1. single O2 molecule in an interstitial position in amorphous InGaZnO4, at a site beside a void where it rests at charge 0 as a triplet O2 molecule, with O bonded to no metal, and O bonded to Zn at 2.46 Å: r²SCAN (remark: a learned potential made the glass; not checked against measurements, and a related check on crystals missed; one site in one model) transition level below conduction band (0/-2) 0.52 eV, transition level below conduction band (0/-1) 0.95 eV, transition level below conduction band (-1/-2) 0.10 eV